Calculated properties

1. Zr2TiSSe5 (space group Cm), at 1 GPa: r2SCAN+D3(BJ) (remark: without LO-TO splitting) ω_max(Γ) 321 cm-1